Computed values

We ran DFT-r2SCAN on the vacancy–H complex (V_{O}–Hᵢ) in α-alumina (lowest-energy configuration for each charge state) (remark: not checked against measurements) and found that its trace of the relaxation volume tensor for q = -1, E_F at the VBM is 4.6 Å^3, its relaxation volume (charge state -1, electron reservoir at the CBM) is -3.4 Å^3, its dΔE_f/dε for (001) in-plane biaxial strain (positive in tension), q = -1, ε_F = 0 at the VBM is -284 meV/%, its rate of change of the formation energy with uniaxial-stress tensile strain along [100], q = -1, Fermi energy at the valence band edge, lowest value over orientations is -158 meV/% and its maximum strain derivative of the defect formation energy over orientations, uniaxial tension along [100], charge state -1, Fermi level at the VBM is -13 meV/%.
When interstitial Au (Auᵢ) in monoclinic zirconia (P2₁/c, #14) (in the lowest-lying minimum on its diffusion path) is calculated with DFT-HSE06 (remark: a rival form or path lies close; not checked against measurements), the trace of the relaxation volume tensor for q = +3, E_F at the VBM is 14.8 Å^3 and the relaxation volume (charge state +3, electron reservoir at the CBM) is 13.1 Å^3.
We ran RPBE on Fe replacing Ni (FeNi) in MnP-type nickel monosilicide (remark: not checked against measurements) and found that its relaxation volume is -0.5 Å^3, its dE_f/dε for biaxial strain in the (001) plane, tension positive is 58 meV/% and its strain derivative of the defect formation energy under uniaxial tension along [100] is -6 meV/%.
We ran DD-r2SCAN on the O–H complex (O_{As}–Hᵢ) in ZB gallium arsenide (lowest-energy configuration for each charge state) and found that its defect relaxation volume for q = 0 is -12.6 Å^3, its dE_f/dε for biaxial strain in the (001) plane, tension positive, q = 0 is 67 meV/%, its minimum ∂E_form/∂ε over orientations, uniaxial tension along [110] with lateral relaxation, charge state 0 is -31 meV/% and its dE_f/dε for uniaxial stress ∥ [110] (ε > 0 in tension, q = 0, max. over orientations) is 97 meV/%.
When Si replacing Zr (SiZr) in zirconium trialuminide (I4/mmm, #139) (D0_23 structure) is calculated with DFT-r2SCAN, the relaxation volume in a 200-site supercell is -1.5 Å^3, the nearest defect atom–Al distance is 2.68 Å, the displacement of the Si defect atom from its site center is 0.55 Å and the Bader charge of the Si defect atom is -1.74 e.
When Co replacing Ti (CoTi) in titanium disilicide (Cmcm, #63) is calculated with DFT-r2SCAN, the relaxation volume in a 216-site supercell is -2.4 Å^3, the nearest defect atom–Si distance is 2.21 Å, the displacement of the Co defect atom from its site center is 0.60 Å and the Bader charge of the Co defect atom is -0.52 e.
When P replacing O (PO) in low quartz (silica) (lowest-energy configuration for each charge state) is calculated with DFT-HSE06 (remark: not checked against measurements), the defect relaxation volume for q = 0 is 23.9 Å^3.
We ran DFT-r2SCAN on the B–N complex (BC–NC) in beta-silicon carbide (lowest-energy configuration for each charge state) (remark: not checked against measurements) and found that its trace of the relaxation volume tensor for q = +1, E_F at the VBM is 2.1 Å^3, its relaxation volume (charge state +1, electron reservoir at the CBM) is 1.7 Å^3, its lowest (most negative or least positive) strain derivative of the formation energy among defect orientations, (001) biaxial tension, charge state +1, Fermi level at the valence band maximum is -64 meV/%, its upper bound over defect orientations of the formation energy change per unit tensile biaxial strain in the (001) plane, charge +1, Fermi level at VBM is 7 meV/%, its rate of change of the formation energy with uniaxial-stress tensile strain along [110], q = +1, Fermi energy at the valence band edge, lowest value over orientations is -35 meV/% and its maximum strain derivative of the defect formation energy over orientations, uniaxial tension along [110], charge state +1, Fermi level at the VBM is 43 meV/%.
When B on Ga's site next to interstitial F in wurtzite GaN (P63mc) (in its lowest form at each charge) is calculated with DFT-HSE06 (remark: not checked against measurements), the defect relaxation volume for q = 0 is 0.7 Å^3, the dE_f/dε for biaxial strain in the (001) plane, tension positive, q = 0 is -108 meV/%, the minimum ∂E_form/∂ε over orientations, uniaxial tension along [100] with lateral relaxation, charge state 0 is -106 meV/% and the dE_f/dε for uniaxial stress ∥ [100] (ε > 0 in tension, q = 0, max. over orientations) is 103 meV/%.
When interstitial Mg (Mgᵢ) in IGZO (P2/m, #10) (cation-ordered cell, lowest-energy image of the migration path) is calculated with DFT-r2SCAN (remark: not checked against measurements), the trace of the relaxation volume tensor for q = +2, E_F at the VBM is 20.2 Å^3 and the relaxation volume (charge state +2, electron reservoir at the CBM) is 26.5 Å^3.
We ran DD-r2SCAN on C on Si's site next to interstitial Cl in diamond cubic Si (Fd-3m) (in its lowest form at each charge) and found that its trace of the relaxation volume tensor for q = +1, E_F at the VBM is -3.7 Å^3, its relaxation volume (charge state +1, electron reservoir at the CBM) is -6.4 Å^3, its lowest (most negative or least positive) strain derivative of the formation energy among defect orientations, (001) biaxial tension, charge state +1, Fermi level at the valence band maximum is 10 meV/%, its upper bound over defect orientations of the formation energy change per unit tensile biaxial strain in the (001) plane, charge +1, Fermi level at VBM is 42 meV/%, its rate of change of the formation energy with uniaxial-stress tensile strain along [110], q = +1, Fermi energy at the valence band edge, lowest value over orientations is -77 meV/% and its maximum strain derivative of the defect formation energy over orientations, uniaxial tension along [110], charge state +1, Fermi level at the VBM is 101 meV/%.
When the Si–vacancy complex (SiHf–VHf) in ferroelectric orthorhombic hafnium oxide (in the lowest-lying minimum on its diffusion path) is calculated with DFT-PBEsol (remark: a rival form or path lies close; not checked against measurements), the trace of the relaxation volume tensor for q = -4, E_F at the VBM is 12.9 Å^3 and the relaxation volume (charge state -4, electron reservoir at the CBM) is 5.6 Å^3.
When the F–N complex (FO–NO) in B4 zinc oxide (lowest-energy configuration for each charge state) is calculated with DFT-HSE06 (remark: not checked against measurements), the defect relaxation volume for q = 0 is 5.6 Å^3, the dE_f/dε for biaxial strain in the (001) plane, tension positive, q = 0 is -57 meV/%, the minimum ∂E_form/∂ε over orientations, uniaxial tension along [100] with lateral relaxation, charge state 0 is -17 meV/% and the dE_f/dε for uniaxial stress ∥ [100] (ε > 0 in tension, q = 0, max. over orientations) is -13 meV/%.
We ran DFT-HSE06 on Nb replacing Ga (NbGa) in monoclinic gallium oxide (lowest-energy configuration for each charge state) (remark: not checked against measurements) and found that its trace of the relaxation volume tensor for q = +1, E_F at the VBM is 6.1 Å^3 and its relaxation volume (charge state +1, electron reservoir at the CBM) is 13.5 Å^3.
When interstitial Al (Alᵢ) in Al₂Ca (Fd3̄m, #227) is calculated with DFT-r2SCAN (remark: a host atom left its site as it relaxed), the relaxation volume in a 192-site supercell is 29.9 Å^3 and the nearest defect atom–Al distance is 2.48 Å.
When F on O's site next to N on O's site in MgO (Fm-3m) (in its lowest form at each charge) is calculated with DD-r2SCAN (remark: the pair may not be bound; not checked against measurements), the trace of the relaxation volume tensor for q = +2, E_F at the VBM is 7.6 Å^3 and the relaxation volume (charge state +2, electron reservoir at the CBM) is 28.3 Å^3.